{"compound": "BN", "space_group": "F-43m", "system": "interstitial K", "method": "HSE06", "remark": "the guest may have taken a host atom's site; this charge state isn't settled", "distance from the K atom to its nearest neighbour, N (charge -2) [Å]": 2.01, "distance from the K atom to its nearest neighbour, N (charge -3) [Å]": 2.01}